ScCdInO4 (Imma), -1.5% uniaxial strain along [100] by GGA-PBE => electron effective mass 0.26 mₑ
CuGaSiO4 (I212121), at 3 GPa by rSCAN => electron effective mass 0.50 mₑ
Na2Be3S4 (P-6m2), +2.4% biaxial strain in the (0001) plane, other dimensions held by rSCAN => electron effective mass 0.57 mₑ
Ga2AlPSb2 (Imm2) by rSCAN => electron effective mass 0.06 mₑ
HgBe3S3Se (P3m1) by GGA-PBE => electron effective mass 0.30 mₑ
ZnPb2O3 (P4/nmm) by vdW-DF2 => electron effective mass 0.43 mₑ
Zn2InAl3O8 (Cm), -4.5% biaxial strain in the (010) plane, other dimensions held by GGA-PBE => electron effective mass 0.32 mₑ
SiGe (Cm), +4.5% shear strain between [010] and [001] by GGA-PBEsol (remark: doubtful: the gap is so narrow that the bands may be inverted) => electron effective mass 0.28 mₑ